Ag2MgSiS4 (Pc), window: 150 450
functional: HSE06
dominant Raman peak position (HSE06, 150–450 cm⁻¹ window): 403 cm-1
HSE06 Raman efficiency of the most intense line between 150 and 450 cm⁻¹: 213.3 10⁻⁹ per cm and steradian
HSE06 Raman efficiency summed over all non-longitudinal modes between 150 and 450 cm⁻¹: 707.7 10⁻⁹ per cm and steradian
area of the most intense Raman band in the 150–450 cm⁻¹ range as a percentage of the full-spectrum area (HSE06): 24 %
highest Γ-point phonon frequency without LO–TO splitting (HSE06): 527 cm-1

orthorhombic AgHg2GaS4 (Pmn2_1), window: 150 450
functional: HSE06
dominant Raman peak position (HSE06, 150–450 cm⁻¹ window): 241 cm-1
HSE06 Raman efficiency of the most intense line between 150 and 450 cm⁻¹: 710.2 10⁻⁹ per cm and steradian
HSE06 Raman efficiency summed over all non-longitudinal modes between 150 and 450 cm⁻¹: 1921.7 10⁻⁹ per cm and steradian
area of the most intense Raman band in the 150–450 cm⁻¹ range as a percentage of the full-spectrum area (HSE06): 22 %
highest Γ-point phonon frequency without LO–TO splitting (HSE06): 344 cm-1